Calculated properties

We ran rev-vdW-DF2 on WAlO4 in Cmmm and found that its density of states within about 0.4 eV of the Fermi energy is 0.205 states/eV per atom.